Calculated properties

bare (110) face of tungsten, reaction [C2H3O2]* + AlMe2(OiPr) → Me* + [C2H3O2]AlMe(OiPr)* (AlMe2(OiPr) = isopropoxodimethylaluminium) at a full inhibitor layer of acetic acid (bound by AcOH → C2H3O2* + ½ H2; 7.4 per nm²), in-plane cell area 1.48 nm², pressure of the gas 10 Pa by transition-state theory on r²SCAN+rVV10 (remark: not checked against measurements; a higher saddle may lie on the way; from a constrained structure, not a true saddle; the product can fall back, so it assumes a further step that takes 1 s; with estimated vibrations) -> log10 of the net rate per site in s⁻¹, ignoring competing reactions (150 °C) -20.8, log10 of the net rate per site in s⁻¹, ignoring competing reactions (250 °C) -17.9, log10 of the net rate per site in s⁻¹, ignoring competing reactions (350 °C) -17.5
wurtzite zinc oxide (P6$_3$mc), interstitial O, charge +1, C1 symmetry, local vibrational mode: the only one, mainly a stretch of O-O by HSE06 at r²SCAN's lattice (remark: its lab check passed, but had no case like this) -> harmonic wavenumber 1283 cm-1